First-principles data

triclinic Nb$_{2}$S$_{5}$Se$_{3}$W$_{2}$ (P1, #1), Sb atom occupying a Se lattice site ($\mathrm{Sb_{Se}}$) (site 3 of 3), substituted fraction x = 1/6 | HSE | density of states within about 0.4 eV of the Fermi level 0.425 states/eV per atom
trigonal CSeTa$_{2}$Te (P3m1, #156), Si atom occupying a C lattice site ($\mathrm{Si_{C}}$), substituted fraction x = 1/7 | MVS | density of states within about 0.4 eV of the Fermi level 0.236 states/eV per atom
Mn3Sn (P63/mmc), Be substituting for Sn, 1 in 6 | HSE | density of states within about 0.4 eV of the Fermi level 0.479 states/eV per atom | spin polarisation near the Fermi level -55.84 % | net spin moment of the cell 76.03 μB | largest spin moment on one atom 4.325 μB
MgCu6Al (P-6m2) | HSE | density of states within about 0.4 eV of the Fermi level 0.231 states/eV per atom
orthorhombic AsFSr (Cmcm, #63) | GGA-PBEsol (remark: doubtful: it relaxed to a cell whose proportions differ from the given one's by over 8%) | density of states within about 0.4 eV of the Fermi level 0.161 states/eV per atom
monoclinic O$_{8}$SnV$_{3}$ (P2, #3), Ta atom occupying a vanadium lattice site ($\mathrm{Ta_{V}}$) (site 2 of 3), substituted fraction x = 1/6 | HSE | density of states within about 0.4 eV of the Fermi level 0.003 states/eV per atom | net spin moment of the cell 6 μB | largest spin moment on one atom 1.578 μB
tetragonal BaCaGe$_{2}$Rh$_{2}$ (P4mm, #99) | HSE | density of states within about 0.4 eV of the Fermi level 0.399 states/eV per atom
monoclinic Ag$_{2}$Al$_{3}$Ca$_{2}$ (C2/m, #12), Cd atom occupying an Ag lattice site ($\mathrm{Cd_{Ag}}$), substituted fraction x = 1/12 | GGA-PBEsol | density of states within about 0.4 eV of the Fermi level 0.483 states/eV per atom